DFT results

1. GaAl5As6 in Pmm2, +1% uniaxial strain along [010]: PBEsol m_e* 0.33 m_0
2. ordered In₀.₅Ga₀.₅Te, isolated sheet: PBE (remark: doubtful) m_e* 0.30 m_0
3. orthorhombic caesium peroxide in #71, fixed RbO cell: PBE m_e* 0.55 m_0
4. orthorhombic Zn₃STe₂ in #21, biaxially strained by -2.4% in the (001) plane: PBE m_e* 0.10 m_0
5. rhombohedral ordered Mg₀.₄Cd₀.₂Zn₀.₄O in #160, uniaxial [112̄0] strain of +2%: LDA m_e* 0.21 m_0
6. LaYAl2O6 in I-42m, on the lattice of LaBiAl2O6: PBEsol m_e* 0.65 m_0
7. BaCdAsF in P4/nmm, +3% uniaxial strain along [001], other dimensions held: r2SCAN m_e* 0.26 m_0
8. monoclinic ordered InTe₀.₅Se₀.₅ in #8: r2SCAN m_e* 0.10 m_0
9. orthorhombic ordered SrHf₀.₅Ti₀.₅O₃ in #38, initial space group Amm2: LDA m_e* 2.59 m_0
10. C5HfN8 in I-4: PBE (remark: doubtful) m_e* 2.25 m_0
11. orthorhombic AlB₅N₆ in #38, 4 GPa: rev-vdW-DF2 (remark: doubtful) m_e* 0.86 m_0
12. rhombohedral lithium hexafluorophosphate in #148, (0001) biaxial strain, ε_∥ = +3%, ε_⊥ = 0: PBE+D4 m_e* 0.86 m_0
13. cubic ordered Ba₀.₅Sr₀.₅Hf₀.₅Ti₀.₅O₃ in #216: r2SCAN m_e* 0.69 m_0
14. monoclinic BaPbSn₂O₆ in #8: r2SCAN m_e* 0.25 m_0
15. rhombohedral NaBiO₂ in #166: PBEsol m_e* 0.44 m_0
16. Sc3B4N7 in Cm, at 2 GPa: vdW-DF-C09 m_e* 0.54 m_0